crystal	space group	case	functional	remark	result
Ru(cyclo-C(CHCH3)CHCHCHCH)* → Ru* + cyclo-C(CHCH3)CHCHCHCH* on Ru(0001)	-	-	optB88-vdW//rev-vdW-DF2	the same calculation in rev-vdW-DF2 missed its lab check; the barrier may be too low, as DFT didn't follow the whole path	ETS − EIS, with the adsorbed reactant as initial state 0.43 eV
gaseous PtI⁺	-	triplet, cation of: platinum monoiodide	ωB97X-D3(BJ)	the ion may have a lower form	Pt Hirshfeld charge 0.59 e; I Hirshfeld charge 0.41 e; Hirshfeld spin population on the Pt atom 1.17; Hirshfeld spin population on the I atom 0.83
a-In–Ga–Zn–O with cation ratio In:Ga:Zn = 3:1:2	-	O atom (bonded to 3 In and 1 Zn at 1.94 to 2.34 Å), non-defective cell, melt-quench realization 7	HSE06 on r2SCAN geometries	such values missed their lab check; a learned potential made the glass	C_Q(¹⁷O) -1.88 MHz
a-In–Ga–Zn–O with cation ratio In:Ga:Zn = 5:1:6	-	In atom (bonded to 5 O at 2.03 to 2.26 Å), non-defective cell, melt-quench realization 3	DFT (r2SCAN)	such values missed their lab check, which had only other elements; a learned potential made the glass	¹¹⁵In quadrupolar coupling constant C_Q 283 MHz; quadrupole asymmetry parameter η 0.64
Ba3CrN3	P6_3/m, #176	r2SCAN-optimized geometry	PBEsol + Boltzmann transport with a constant mean free path	the same calculation in r2SCAN missed its lab check; the structure isn't fully relaxed; a component's sign depends on the scattering that is assumed; so anisotropic that a polycrystal's value can lie far from the mean; numerically unsure, as it hardly conducts in one direction	ordinary Hall coefficient R0 at 295 K in a weak field parallel to a (negative for electron-like carriers) -4.97 ×10⁻¹⁰ m³/C; ordinary Hall resistivity per unit field ρH/B at 295 K for weak B along c (negative for electron-like conduction) 495 ×10⁻¹⁰ m³/C; directionally averaged low-field Hall coefficient R0 at T = 295 K 162 ×10⁻¹⁰ m³/C
gas-phase reaction SnH2(PMe3) → SnH2 + PMe3	-	-	a collision-limit estimate on r2SCAN-D4//PBE0-D3(BJ)	not checked against measurements	log10 of an upper bound on the high-pressure rate constant in s⁻¹ at 200 °C 2.6; log10 of an upper bound on the high-pressure rate constant in s⁻¹ at 300 °C 5.1; log10 of an upper bound on the high-pressure rate constant in s⁻¹ at 400 °C 6.8
zinc-blende InP	F-43m	interstitial Si, charge +2, no free-carrier scattering, 1e20 defects/cm³	PBEsol (partly with r2SCAN force constants) + T-matrix and Boltzmann transport	the same calculation in r2SCAN missed its lab check on dopants that give free carriers; the defect's scattering is probably a little low	lattice contribution to the thermal conductivity at 200 K 32.1 W/(m·K); lattice contribution to the thermal conductivity at 400 K 17.1 W/(m·K); lattice contribution to the thermal conductivity at 600 K 11.6 W/(m·K)
gaseous Mo(OSi(OH)(OSiH3)2)Cl4	-	-	ωB97X-D3(BJ)	-	total dipole moment 2.38 D